Calculated properties

intermetallic AgAu7Ga3 in #12
functional: r2SCAN meta-GGA
theoretical band gap with spin-orbit coupling: 0.00 eV

lead tin vanadium oxide (PbSnV2O8) in #12
functional: r²SCAN shifted to the HSE06 gap
refractive index at 589 nm (along b): 2.05
refractive index at 589 nm (at 14° from a): 2.05
refractive index at 589 nm (at 13° from c): 2.18

Sr2Pt6GeAs in C2/m
functional: r2SCAN meta-GGA
nearest neighbours (Pt–As): 2.48 Å
nearest neighbours (Pt–Ge): 2.48 Å
nearest neighbours (Sr–Pt): 3.11 Å

Ba3Al2Bi4 in C2/c
functional: r²SCAN+rVV10
distance to the next valence band: 0.37 eV

barium tin phosphide (BaSn2P2) in #105
functional: r²SCAN+rVV10
formation energy: -0.6 eV/atom

C16H30CrO4P2 in #2
functional: r²SCAN+rVV10
electrons per atom (filled shells, P 3p): 2.6
band centre from the valence band top (filled shells, P 3p): -3.92 eV
electrons per atom (filled shells, O 2p): 4.5
band centre from the valence band top (filled shells, O 2p): -6.44 eV

GaInTeSe in #156
functional: r²SCAN+rVV10
volume: 30 Å³/atom

intermetallic TaPd6In in #123
functional: r2SCAN meta-GGA
nearest neighbours (Pd–Pd): 2.74 Å
nearest neighbours (Ta–Pd): 2.74 Å
nearest neighbours (Pd–In): 2.80 Å

intermetallic Mg4Ag3 in #139
functional: r2SCAN meta-GGA
remark: metallic, and in good metals electrons carry most of the heat
bulk over shear modulus: 2.04
longitudinal sound speed: 4.41 km/s
transverse sound speed: 2.40 km/s
mean sound speed: 2.68 km/s
Debye temperature: 301 K
minimum lattice thermal conductivity: 0.73 W/(m K)

intermetallic Ir2VGa in #139
functional: r2SCAN meta-GGA
mean interband ε2 from 800 to 2500 nm: 27

Pd6SrSiAs3 in #187
functional: r2SCAN meta-GGA
volume: 17 Å³/atom

tantalum palladium sulfide (Ta2Pd3S8) in #55
functional: r2SCAN meta-GGA
mean Bader charge (Pd): 0.31 e
mean Bader charge (Ta): 2.06 e
mean Bader charge (S): -0.63 e

silver indium hafnium sulfide (AgInHfS4) in #74
functional: r2SCAN meta-GGA
nearest neighbours (Ag–S): 2.51 Å
nearest neighbours (Hf–S): 2.56 Å
nearest neighbours (In–S): 2.60 Å

titanium(I) fluoride in #156
functional: r²SCAN+U+rVV10
magnetisation: 0.009 T
spin polarisation at Fermi level: 3 %

BaAg2SnSe2S2 in C2
functional: r²SCAN+rVV10
energy above hull: 6 meV/atom
cohesive energy: 3.84 eV/atom
density: 5.48 g/cm³
formation energy with spin-orbit coupling: -0.890 eV/atom

rubidium neodymium uranium sulfide (Rb2Nd2US6) in #12
functional: r²SCAN+rVV10
mean electron effective mass: 3.60 m_e